Compound; Symmetry; System; Method; Result
Hf2NiCu3Ga2; P3m1, #156; (11-20) surface plane, 8.2 Å film; HSEsol; N(E) within ~0.2 eV of EF 0.537 states/eV per atom
BaMn2Ge2; I4/mmm; (101) surface, 3.8 Å film; HSE06; "N(E) within ~0.2 eV of EF 0.170 states/eV per atom; spin polarization ratio near the Fermi energy 100 %; largest local magnetic moment (spin contribution) 4.036 Bohr magnetons"